chalcopyrite MgSnAs2 (I-42d) | r2SCAN | E_rel (α-NaFeO2 type) 183 meV/atom
chalcopyrite copper aluminum telluride | r2SCAN+rVV10 | E_rel (α-NaFeO2 type) 214 meV/atom
AgCuI2 (I-42d) | r2SCAN | E_rel (α-NaFeO2 type) 138 meV/atom
chalcopyrite silver gallium ditelluride | r2SCAN+rVV10 | E_rel (α-NaFeO2 type) 142 meV/atom
CdZnTe2 (I-42d) | r2SCAN | E_rel (α-NaFeO2 type) 260 meV/atom
chalcopyrite silver indium diselenide | r2SCAN | E_rel (α-NaFeO2 type) 66 meV/atom
chalcopyrite ZGP | r2SCAN+rVV10 | E_rel (α-NaFeO2 type) 385 meV/atom
In2GeTe (I-42d, no. 122) | r2SCAN | E_rel (α-NaFeO2 type) 166 meV/atom
chalcopyrite cadmium germanium diphosphide | r2SCAN | E_rel (α-NaFeO2 type) 309 meV/atom